Calculated properties

Task: estimate the RPBE on r2SCAN+rVV10 geometries result for a shorted capacitor of polar (Pca21) Hf0.5Zr0.5O2 (001) on Ti-ended TiN(111) and under Mo(110) (8 cation planes thick, ordered alloy, rock-salt TiN and bcc Mo strained to fit the film, abrupt single-domain model, polarization counted from cubic fluorite, polarized away from the top interface) (remark: not checked against measurements; the film became distorted at an interface).
Answer: out-of-plane electric field E_z inside the film (negative if antiparallel to P) -5.7 MV/cm

Task: estimate the RPBE on r2SCAN+rVV10 geometries result for a polar orthorhombic Hf0.5Zr0.5O2(111) thin film (space group Pca2_1) with iridium (111) top and bottom electrodes shorted together (6 cation planes thick, ordered alloy, fcc Ir strained to fit the film, abrupt single-domain model, polarization counted from cubic fluorite, with 1/2 H added for each outermost cation at its top interface, polarized toward the top interface) (remark: not checked against measurements).
Answer: out-of-plane electric field E_z inside the film (negative if antiparallel to P) -0.5 MV/cm

Task: estimate the r2SCAN+rVV10 result for a shorted capacitor of polar (Pca21) Hf0.5Zr0.5O2 (001) between Si-ended CoSi2(001) electrodes (8 cation planes thick, ordered alloy, fluorite-type CoSi2 strained to fit the film, abrupt single-domain model, polarization counted from cubic fluorite, with 1 O added for each outermost cation at its top interface, polarized away from the top interface) (remark: not checked against measurements; the electrode is strained by up to 5.1%).
Answer: out-of-plane electric field E_z inside the film (negative if antiparallel to P) 0.5 MV/cm

Task: estimate the TASK on r2SCAN+rVV10 geometries result for an orthorhombic (Pca2_1) Hf0.5Zr0.5O2(001) ferroelectric capacitor with Hf-terminated HfN(111) electrodes at zero bias (thickness: 8 cation planes, alloy: ordered, electrodes: HfN (B1) strained to the film, model: abrupt single-domain, P reference: cubic fluorite) (remark: not checked against measurements; the electrode is strained by up to 5.3%; the film became distorted at an interface).
Answer: out-of-plane electric field E_z inside the film (negative if antiparallel to P) -3.3 MV/cm

Q: What does r2SCAN+rVV10 give for a wurtzite ZnO(0001) capacitor with short-circuited Mo(110) electrodes (8 cation monolayers thick, bcc molybdenum strained to fit the film, single domain) (remark: not checked against measurements; an interface reacted; carriers spilled into the film in r2SCAN+rVV10, so barriers and fields reflect a pinned band edge, not the interface)?
A: The out-of-plane electric field E_z inside the film (negative if antiparallel to P) is 0.6 MV/cm.

Task: estimate the r2SCAN+rVV10 result for a wurtzite Al0.67Sc0.33N(0001) capacitor with short-circuited Pt(111) electrodes (8 cation planes, ordered alloy with zigzag chains of the minority cation, fcc Pt strained to the film, abrupt single-domain model, first metal plane of the top electrode replaced by Ti, polarization pointing away from the top interface) (remark: not checked against measurements; an electrode reconstructed).
Answer: out-of-plane electric field E_z inside the film (negative if antiparallel to P) 9.9 MV/cm

Q: What does LDA on r2SCAN+rVV10 geometries give for a wurtzite-phase Al0.86Sc0.14N (0001) layer between two grounded Ti (0001) contacts (hcp titanium contacts strained to fit a film 8 cation layers thick, ordered alloy with the less common cation in zigzag chains, single polarization domain) (remark: not checked against measurements; an interface reacted)?
A: The out-of-plane electric field E_z inside the film (negative if antiparallel to P) is 5.5 MV/cm.

Q: What does PBEsol on r2SCAN+rVV10 geometries give for a short-circuited Mo(110)/HfO2(001)/Mo(110) capacitor with a polar Pca2_1 film (8 cation planes thick, bcc Mo strained to fit the film, abrupt single-domain model, polarization counted from cubic fluorite, with 1 O added for each outermost cation at its top interface, polarized toward the top interface) (remark: not checked against measurements)?
A: The out-of-plane electric field E_z inside the film (negative if antiparallel to P) is 0.2 MV/cm.

Task: estimate the r2SCAN+rVV10 result for an orthorhombic (Pca2_1) Hf0.5Zr0.5O2(001) ferroelectric capacitor with C-terminated TiC(111) electrodes at zero bias (8 cation planes thick, ordered alloy, rock-salt TiC strained to fit the film, single domain, polarization counted from cubic fluorite) (remark: not checked against measurements; an electrode reconstructed; an interface reacted).
Answer: out-of-plane electric field E_z inside the film (negative if antiparallel to P) 2.8 MV/cm

Q: What does PBEsol on r2SCAN+rVV10 geometries give for a capacitor at V = 0 (film: wurtzite Al0.67Sc0.33N (0001), both electrodes: TiN (111) with Ti termination) (8 cation planes thick, ordered alloy with zigzag chains of the rarer cation, rock-salt TiN strained to fit the film, single domain, with Y in place of all the outermost cations at its top interface, polarized toward the top interface) (remark: not checked against measurements; the electrode is strained by up to 5.6%; an interface reacted)?
A: The out-of-plane electric field E_z inside the film (negative if antiparallel to P) is 1.4 MV/cm.

Q: What does PBEsol on r2SCAN+rVV10 geometries give for a shorted capacitor of polar (Pca21) Hf0.5Zr0.5O2 (001) between Mo(110) electrodes (8 cation planes thick, ordered alloy, bcc Mo strained to fit the film, abrupt single-domain model, polarization counted from cubic fluorite, with 1/2 O added for each outermost cation at its top interface, polarized toward the top interface) (remark: not checked against measurements)?
A: The out-of-plane electric field E_z inside the film (negative if antiparallel to P) is 0.0 MV/cm.

Task: estimate the PBEsol on r2SCAN+rVV10 geometries result for a wurtzite Al0.86B0.14N(0001) capacitor with short-circuited Cu(111) electrodes (single-domain ordered-alloy slab with 8 cation planes, minority cations forming zigzag chains, fcc copper strained to fit the slab, atomically abrupt interfaces) (remark: not checked against measurements; the electrode is strained by up to 6.1%).
Answer: out-of-plane electric field E_z inside the film (negative if antiparallel to P) -3.3 MV/cm

Q: What does r2SCAN+rVV10 give for a wurtzite-phase ZnO (0001) layer between two grounded Re (0001) contacts (8 cation planes thick, hcp Re strained to fit the film, single domain) (remark: not checked against measurements; an interface reacted; a band edge is near the Fermi level in r2SCAN+rVV10, so carriers may spill into the film)?
A: The out-of-plane electric field E_z inside the film (negative if antiparallel to P) is 4.5 MV/cm.

Task: estimate the RPBE on r2SCAN+rVV10 geometries result for an orthorhombic (Pca2_1) ZrO2(001) ferroelectric capacitor with N-terminated VN(111) electrodes at zero bias (8 cation layers thick, VN (NaCl structure) strained to the film's in-plane lattice, single-domain state, abrupt interfaces, polarization zero at cubic fluorite) (remark: not checked against measurements; the electrode is strained by up to 5.0%; an electrode reconstructed).
Answer: out-of-plane electric field E_z inside the film (negative if antiparallel to P) 4.8 MV/cm

Task: estimate the PBEsol on r2SCAN+rVV10 geometries result for a wurtzite Al0.86B0.14N(0001) capacitor with short-circuited Ir(111) electrodes (single-domain ordered-alloy slab with 8 cation planes, minority cations forming zigzag chains, fcc iridium strained to fit the slab, atomically abrupt interfaces) (remark: not checked against measurements).
Answer: out-of-plane electric field E_z inside the film (negative if antiparallel to P) -3.5 MV/cm

Q: What does PBEsol on r2SCAN+rVV10 geometries give for a shorted capacitor of polar (Pca21) Hf0.5Zr0.5O2 (111) between Ru(0001) electrodes (6 cation planes thick, ordered alloy, hcp Ru strained to fit the film, abrupt single-domain model, polarization counted from cubic fluorite, with In in place of all the outermost cations and 1/2 O removed for each outermost cation at its top interface, polarized away from the top interface) (remark: not checked against measurements)?
A: The out-of-plane electric field E_z inside the film (negative if antiparallel to P) is -4.4 MV/cm.

Task: estimate the PBEsol in Quantum ESPRESSO on r2SCAN+rVV10 geometries result for (001)-oriented o-Hf0.5Zr0.5O2 (Pca2_1) between two shorted LaNiO3(001) electrodes terminated by NiO2 planes (8 cation planes thick, ordered alloy, cubic perovskite LaNiO3 strained to fit the film, abrupt single-domain model, polarization counted from cubic fluorite) (remark: not checked against measurements; the electrode is strained by up to 6.2%; an electrode reconstructed; a band edge is near the Fermi level in r2SCAN+rVV10, so carriers may spill into the film).
Answer: out-of-plane electric field E_z inside the film (negative if antiparallel to P) -0.1 MV/cm

Q: What does r2SCAN+rVV10 give for a wurtzite Al0.67Sc0.33N(0001) capacitor with short-circuited Mo(110) electrodes (8 cation planes thick, ordered alloy with zigzag chains of the rarer cation, bcc Mo strained to fit the film, abrupt single-domain model, with Nb in place of the metal of the electrode's first plane at its top interface, polarized toward the top interface) (remark: not checked against measurements)?
A: The out-of-plane electric field E_z inside the film (negative if antiparallel to P) is 1.8 MV/cm.

Q: What does TASK on r2SCAN+rVV10 geometries give for a short-circuited Nb(110)/Hf0.5Zr0.5O2(001)/Nb(110) capacitor with a polar Pca2_1 film (single-domain cation-ordered film of 8 cation layers, sharp interfaces, bcc Nb electrodes strained to the film lattice, P relative to cubic fluorite) (remark: not checked against measurements)?
A: The out-of-plane electric field E_z inside the film (negative if antiparallel to P) is -0.6 MV/cm.

Q: What does PBEsol on r2SCAN+rVV10 geometries give for a polar orthorhombic HfO2(111) thin film (space group Pca2_1) with nickel (111) top and bottom electrodes shorted together (6-cation-layer monodomain film, abrupt interfaces, face-centered cubic nickel strained to match, cubic fluorite as the polarization reference) (remark: not checked against measurements)?
A: The out-of-plane electric field E_z inside the film (negative if antiparallel to P) is 0.2 MV/cm.

Task: estimate the TASK on r2SCAN+rVV10 geometries result for a metal-ferroelectric-metal stack of (001)-oriented Pca2_1 Hf0.5Zr0.5O2 and Si-terminated WSi2(001) at zero bias (8 cation planes thick, ordered alloy, tetragonal WSi2 strained to fit the film, abrupt single-domain model, polarization counted from cubic fluorite) (remark: not checked against measurements).
Answer: out-of-plane electric field E_z inside the film (negative if antiparallel to P) 5.8 MV/cm

Q: What does RPBE on r2SCAN+rVV10 geometries give for a short-circuited W(110)/Hf0.5Zr0.5O2(001)/W(110) capacitor with a polar Pca2_1 film (8 cation planes thick, ordered alloy, bcc W strained to fit the film, abrupt single-domain model, polarization counted from cubic fluorite, with 1/6 O removed for each outermost cation at its top interface, polarized away from the top interface) (remark: not checked against measurements)?
A: The out-of-plane electric field E_z inside the film (negative if antiparallel to P) is 2.9 MV/cm.